Computed values

With DFT (r2SCAN), we obtain for Na4P3 [Cmcm, No. 63] a shear modulus of 20.1 GPa, a Young's modulus of 49.5 GPa, a Poisson ratio of 0.23, a density of 2.02 g/cm³, a hydrostatic bulk modulus of 30.2 GPa and a universal anisotropy index of 0.14.
With DFT (r2SCAN), we obtain for Y2Cu2SnGe [P3m1] a shear modulus of 57.1 GPa, a Young's modulus of 141 GPa, a Poisson ratio of 0.24, a density of 6.81 g/cm³, a hydrostatic bulk modulus of 87.5 GPa and a universal anisotropy index of 0.35.